Calculations on AgTe4Y5 (I4/m) (temperature: 300, mass of: Ag, mass: 63.5) with Boltzmann equation in r²SCAN+rVV10, with Ag's mass set to 63.5 (remark: without scattering by electrons; metallic, and in good metals electrons carry most of the heat; the lattice part leaves out scattering by electrons, so may be too high) yield a lattice thermal conductivity along b at 300 K by the Boltzmann equation in r2SCAN, with one element's mass changed of 12.04 W/(m K) and a lattice thermal conductivity along c at 300 K by the Boltzmann equation in r2SCAN, with one element's mass changed of 18.03 W/(m K). Calculations on CPtZr3 (Cmcm) (temperature: 300, mass of: C, mass: 1.0) with Boltzmann equation in r²SCAN, with C's mass set to 1 (remark: without scattering by electrons; metallic, and in good metals electrons carry most of the heat; the lattice part leaves out scattering by electrons, so may be too high) yield a lattice thermal conductivity along b at 300 K by the Boltzmann equation in r2SCAN, with one element's mass changed of 4.35 W/(m K) and a lattice thermal conductivity along c at 300 K by the Boltzmann equation in r2SCAN, with one element's mass changed of 5.63 W/(m K). Calculations on Sc2SiTe (R-3m) (temperature: 300, mass of: Te, mass: 28.1) with Boltzmann equation in r²SCAN+rVV10, with Te's mass set to 28.1 (remark: without scattering by electrons; metallic, and in good metals electrons carry most of the heat; the lattice part leaves out scattering by electrons, so may be too high) yield a lattice thermal conductivity along b at 300 K by the Boltzmann equation in r2SCAN, with one element's mass changed of 22.19 W/(m K) and a lattice thermal conductivity along c at 300 K by the Boltzmann equation in r2SCAN, with one element's mass changed of 20.43 W/(m K). Calculations on Sb2Zn (I4122) (temperature: 300, mass of: Zn, mass: 112.4) with Boltzmann equation in r²SCAN+rVV10, with Zn's mass set to 112.4 (remark: without scattering by electrons) yield a lattice thermal conductivity along b at 300 K by the Boltzmann equation in r2SCAN, with one element's mass changed of 1.56 W/(m K) and a lattice thermal conductivity along c at 300 K by the Boltzmann equation in r2SCAN, with one element's mass changed of 2.23 W/(m K). With Boltzmann equation in r²SCAN, with Ca's mass set to 160, we obtain for Ca2Mn3O8 (C2/m) (temperature: 300, mass of: Ca, mass: 160.0) (remark: without scattering by spins) a lattice thermal conductivity along b at 300 K by the Boltzmann equation in r2SCAN, with one element's mass changed of 10.23 W/(m K) and a lattice thermal conductivity along c at 300 K by the Boltzmann equation in r2SCAN, with one element's mass changed of 12.42 W/(m K). With Boltzmann equation in r²SCAN+rVV10, with As's mass set to 31, we obtain for CrAsSe3 (C2/m) (temperature: 300, mass of: As, mass: 31.0) (remark: without scattering by spins) a lattice thermal conductivity along b at 300 K by the Boltzmann equation in r2SCAN, with one element's mass changed of 7.42 W/(m K) and a lattice thermal conductivity along c at 300 K by the Boltzmann equation in r2SCAN, with one element's mass changed of 6.99 W/(m K). With Boltzmann equation in r²SCAN, with O's mass set to 64, we obtain for Hf6NO (R-3) (temperature: 300, grain: 20, mass of: O, mass: 64.0) (remark: without scattering by electrons; metallic, and in good metals electrons carry most of the heat; the lattice part leaves out scattering by electrons, so may be too high) a lattice thermal conductivity along b at 300 K by the Boltzmann equation in r2SCAN, with one element's mass changed of 10.85 W/(m K), a lattice thermal conductivity along c at 300 K by the Boltzmann equation in r2SCAN, with one element's mass changed of 13.15 W/(m K) and a mean lattice thermal conductivity in grains of 20 nm at 300 K by the Boltzmann equation in r2SCAN, with one element's mass changed of 4.02 W/(m K). Calculations on Sc2MnH6 (Fm-3m) (temperature: 300, mass of: H, mass: 16.0) with Boltzmann equation in r²SCAN, with H's mass set to 16 (remark: without scattering by electrons or spins; metallic, and in good metals electrons carry most of the heat; the lattice part leaves out scattering by electrons, so may be too high) yield a lattice thermal conductivity along b at 300 K by the Boltzmann equation in r2SCAN, with one element's mass changed of 3.54 W/(m K) and a lattice thermal conductivity along c at 300 K by the Boltzmann equation in r2SCAN, with one element's mass changed of 3.54 W/(m K). With Boltzmann equation in r²SCAN, with C's mass set to 100, we obtain for Hf3PdC (Cmcm) (temperature: 300, mass of: C, mass: 100.0) (remark: without scattering by electrons; metallic, and in good metals electrons carry most of the heat; the lattice part leaves out scattering by electrons, so may be too high) a lattice thermal conductivity along b at 300 K by the Boltzmann equation in r2SCAN, with one element's mass changed of 4.32 W/(m K) and a lattice thermal conductivity along c at 300 K by the Boltzmann equation in r2SCAN, with one element's mass changed of 7.41 W/(m K). With Boltzmann equation in r²SCAN, with Mn's mass set to 200.6, we obtain for manganese gallium sulfide (MnGa2S4) (I-4) (temperature: 300, mass of: Mn, mass: 200.6) (remark: without scattering by spins) a lattice thermal conductivity along b at 300 K by the Boltzmann equation in r2SCAN, with one element's mass changed of 8.07 W/(m K) and a lattice thermal conductivity along c at 300 K by the Boltzmann equation in r2SCAN, with one element's mass changed of 8.10 W/(m K). Calculations on Ac2MnO5 (Pnma) (temperature: 300, mass of: Mn, mass: 192.2) with Boltzmann equation in r²SCAN, with Mn's mass set to 192.2 (remark: without scattering by spins) yield a lattice thermal conductivity along b at 300 K by the Boltzmann equation in r2SCAN, with one element's mass changed of 2.43 W/(m K) and a lattice thermal conductivity along c at 300 K by the Boltzmann equation in r2SCAN, with one element's mass changed of 1.27 W/(m K). Calculations on AlSSm2 (Cmcm) (temperature: 300, mass of: Al, mass: 80.0) with Boltzmann equation in r²SCAN, with Al's mass set to 80 (remark: without scattering by electrons; metallic, and in good metals electrons carry most of the heat; the lattice part leaves out scattering by electrons, so may be too high) yield a lattice thermal conductivity along b at 300 K by the Boltzmann equation in r2SCAN, with one element's mass changed of 3.47 W/(m K) and a lattice thermal conductivity along c at 300 K by the Boltzmann equation in r2SCAN, with one element's mass changed of 7.09 W/(m K). With Boltzmann equation in r²SCAN, with Ga's mass set to 204, we obtain for GaPr3Se2 (Immm) (temperature: 300, mass of: Ga, mass: 204.0) (remark: without scattering by electrons; metallic, and in good metals electrons carry most of the heat; the lattice part leaves out scattering by electrons, so may be too high) a lattice thermal conductivity along b at 300 K by the Boltzmann equation in r2SCAN, with one element's mass changed of 14.21 W/(m K) and a lattice thermal conductivity along c at 300 K by the Boltzmann equation in r2SCAN, with one element's mass changed of 7.71 W/(m K). With Boltzmann equation in r²SCAN, with Mg's mass set to 157.2, we obtain for Gd3MgO (Pm-3m) (temperature: 300, mass of: Mg, mass: 157.2) (remark: without scattering by electrons or spins; metallic, and in good metals electrons carry most of the heat; the lattice part leaves out scattering by electrons, so may be too high) a lattice thermal conductivity along b at 300 K by the Boltzmann equation in r2SCAN, with one element's mass changed of 4.28 W/(m K) and a lattice thermal conductivity along c at 300 K by the Boltzmann equation in r2SCAN, with one element's mass changed of 4.28 W/(m K). With Boltzmann equation in r²SCAN, with Ho's mass set to 232, we obtain for C2Ho2Te (C2/c) (temperature: 300, mass of: Ho, mass: 232.0) (remark: without scattering by electrons; metallic, and in good metals electrons carry most of the heat; the lattice part leaves out scattering by electrons, so may be too high) a lattice thermal conductivity along b at 300 K by the Boltzmann equation in r2SCAN, with one element's mass changed of 1.52 W/(m K) and a lattice thermal conductivity along c at 300 K by the Boltzmann equation in r2SCAN, with one element's mass changed of 1.90 W/(m K). Calculations on CaB4 (Pnma) (temperature: 300, mass of: Ca, mass: 24.3) with Boltzmann equation in r²SCAN, with Ca's mass set to 24.3 (remark: without scattering by electrons) yield a lattice thermal conductivity along b at 300 K by the Boltzmann equation in r2SCAN, with one element's mass changed of 37.06 W/(m K) and a lattice thermal conductivity along c at 300 K by the Boltzmann equation in r2SCAN, with one element's mass changed of 31.45 W/(m K). Calculations on MgMnTe2 (P-4m2) (temperature: 300, mass of: Mg, mass: 127.6) with Boltzmann equation in r²SCAN, with Mg's mass set to 127.6 (remark: without scattering by spins) yield a lattice thermal conductivity along b at 300 K by the Boltzmann equation in r2SCAN, with one element's mass changed of 7.06 W/(m K) and a lattice thermal conductivity along c at 300 K by the Boltzmann equation in r2SCAN, with one element's mass changed of 7.20 W/(m K). With Boltzmann equation in r²SCAN, with Hf's mass set to 96, we obtain for HfMoSb4 (Cm) (temperature: 300, mass of: Hf, mass: 96.0) (remark: without scattering by electrons) a lattice thermal conductivity along b at 300 K by the Boltzmann equation in r2SCAN, with one element's mass changed of 7.20 W/(m K) and a lattice thermal conductivity along c at 300 K by the Boltzmann equation in r2SCAN, with one element's mass changed of 7.66 W/(m K). With Boltzmann equation in r²SCAN+rVV10, with Cs's mass set to 300, we obtain for Cs2MnTe2 (Ibam) (temperature: 300, mass of: Cs, mass: 300.0) (remark: without scattering by spins) a lattice thermal conductivity along b at 300 K by the Boltzmann equation in r2SCAN, with one element's mass changed of 0.28 W/(m K) and a lattice thermal conductivity along c at 300 K by the Boltzmann equation in r2SCAN, with one element's mass changed of 0.96 W/(m K). Calculations on FeGd3O6 (Cmc21) (temperature: 300, mass of: Gd, mass: 89.0) with Boltzmann equation in r²SCAN, with Gd's mass set to 89 (remark: without scattering by spins) yield a lattice thermal conductivity along b at 300 K by the Boltzmann equation in r2SCAN, with one element's mass changed of 3.81 W/(m K) and a lattice thermal conductivity along c at 300 K by the Boltzmann equation in r2SCAN, with one element's mass changed of 6.27 W/(m K). Calculations on Bi2MnScO6 (C2/c) (temperature: 300, mass of: Bi, mass: 45.0) with Boltzmann equation in r²SCAN, with Bi's mass set to 45 (remark: without scattering by spins) yield a lattice thermal conductivity along b at 300 K by the Boltzmann equation in r2SCAN, with one element's mass changed of 2.53 W/(m K) and a lattice thermal conductivity along c at 300 K by the Boltzmann equation in r2SCAN, with one element's mass changed of 3.45 W/(m K). Calculations on GdVO4 (I41/a) (temperature: 300, mass of: V, mass: 92.9) with Boltzmann equation in r²SCAN, with V's mass set to 92.9 (remark: without scattering by spins) yield a lattice thermal conductivity along b at 300 K by the Boltzmann equation in r2SCAN, with one element's mass changed of 7.08 W/(m K) and a lattice thermal conductivity along c at 300 K by the Boltzmann equation in r2SCAN, with one element's mass changed of 5.66 W/(m K). With Boltzmann equation in r²SCAN+rVV10, with Sc's mass set to 127.6, we obtain for GeSc4Te4 (C2/m) (temperature: 300, mass of: Sc, mass: 127.6) (remark: without scattering by electrons) a lattice thermal conductivity along b at 300 K by the Boltzmann equation in r2SCAN, with one element's mass changed of 5.60 W/(m K) and a lattice thermal conductivity along c at 300 K by the Boltzmann equation in r2SCAN, with one element's mass changed of 3.48 W/(m K). Calculations on AgHg2InTe4 (I-42m) (temperature: 300, mass of: Hg, mass: 112.4) with Boltzmann equation in r²SCAN, with Hg's mass set to 112.4 (remark: without scattering by electrons) yield a lattice thermal conductivity along b at 300 K by the Boltzmann equation in r2SCAN, with one element's mass changed of 1.09 W/(m K) and a lattice thermal conductivity along c at 300 K by the Boltzmann equation in r2SCAN, with one element's mass changed of 1.18 W/(m K). Calculations on AgGdTe2 (P-421m) (temperature: 300, mass of: Ag, mass: 197.0) with Boltzmann equation in r²SCAN+rVV10, with Ag's mass set to 197 (remark: without scattering by spins) yield a lattice thermal conductivity along b at 300 K by the Boltzmann equation in r2SCAN, with one element's mass changed of 0.92 W/(m K) and a lattice thermal conductivity along c at 300 K by the Boltzmann equation in r2SCAN, with one element's mass changed of 0.82 W/(m K). Calculations on famatinite-type AsCu3Se4 (temperature: 300, grain: 20, mass of: As, mass: 27.0) with Boltzmann equation in r²SCAN, with As's mass set to 27 (remark: without scattering by electrons) yield a lattice thermal conductivity along b at 300 K by the Boltzmann equation in r2SCAN, with one element's mass changed of 4.79 W/(m K), a lattice thermal conductivity along c at 300 K by the Boltzmann equation in r2SCAN, with one element's mass changed of 3.76 W/(m K) and a mean lattice thermal conductivity in grains of 20 nm at 300 K by the Boltzmann equation in r2SCAN, with one element's mass changed of 1.30 W/(m K). Calculations on GaNd3Te2 (C2/m) (temperature: 300, mass of: Nd, mass: 45.0) with Boltzmann equation in r²SCAN, with Nd's mass set to 45 (remark: without scattering by electrons; metallic, and in good metals electrons carry most of the heat; the lattice part leaves out scattering by electrons, so may be too high) yield a lattice thermal conductivity along b at 300 K by the Boltzmann equation in r2SCAN, with one element's mass changed of 9.24 W/(m K) and a lattice thermal conductivity along c at 300 K by the Boltzmann equation in r2SCAN, with one element's mass changed of 10.17 W/(m K). With Boltzmann equation in r²SCAN+rVV10, with Co's mass set to 112.4, we obtain for defect chalcopyrite cobalt thiogallate (temperature: 300, mass of: Co, mass: 112.4) (remark: without scattering by spins) a lattice thermal conductivity along b at 300 K by the Boltzmann equation in r2SCAN, with one element's mass changed of 15.28 W/(m K) and a lattice thermal conductivity along c at 300 K by the Boltzmann equation in r2SCAN, with one element's mass changed of 18.22 W/(m K). With Boltzmann equation in r²SCAN, with W's mass set to 127.6, we obtain for Mn3O6W (R-3) (temperature: 300, grain: 20, mass of: W, mass: 127.6) (remark: without scattering by spins) a lattice thermal conductivity along b at 300 K by the Boltzmann equation in r2SCAN, with one element's mass changed of 2.00 W/(m K), a lattice thermal conductivity along c at 300 K by the Boltzmann equation in r2SCAN, with one element's mass changed of 1.62 W/(m K) and a mean lattice thermal conductivity in grains of 20 nm at 300 K by the Boltzmann equation in r2SCAN, with one element's mass changed of 1.39 W/(m K). Calculations on HgWN2 (P63/mmc) (temperature: 300, grain: 50, mass of: Hg, mass: 112.4) with Boltzmann equation in r²SCAN, with Hg's mass set to 112.4 (remark: without scattering by electrons; metallic, and in good metals electrons carry most of the heat; the lattice part leaves out scattering by electrons, so may be too high) yield a lattice thermal conductivity along b at 300 K by the Boltzmann equation in r2SCAN, with one element's mass changed of 84.39 W/(m K), a lattice thermal conductivity along c at 300 K by the Boltzmann equation in r2SCAN, with one element's mass changed of 41.47 W/(m K) and a mean lattice thermal conductivity in grains of 50 nm at 300 K by the Boltzmann equation in r2SCAN, with one element's mass changed of 22.71 W/(m K). Calculations on MnAl2O4 spinel (Fd-3m) (temperature: 300, mass of: Mn, mass: 24.3) with Boltzmann equation in r²SCAN, with Mn's mass set to 24.3 (remark: without scattering by spins) yield a lattice thermal conductivity along b at 300 K by the Boltzmann equation in r2SCAN, with one element's mass changed of 21.00 W/(m K) and a lattice thermal conductivity along c at 300 K by the Boltzmann equation in r2SCAN, with one element's mass changed of 21.00 W/(m K). Calculations on In3CrO6 (R-3) (temperature: 300, grain: 20, mass of: Cr, mass: 115.0) with Boltzmann equation in r²SCAN, with Cr's mass set to 115 (remark: without scattering by spins) yield a lattice thermal conductivity along b at 300 K by the Boltzmann equation in r2SCAN, with one element's mass changed of 15.52 W/(m K), a lattice thermal conductivity along c at 300 K by the Boltzmann equation in r2SCAN, with one element's mass changed of 13.19 W/(m K) and a mean lattice thermal conductivity in grains of 20 nm at 300 K by the Boltzmann equation in r2SCAN, with one element's mass changed of 3.78 W/(m K).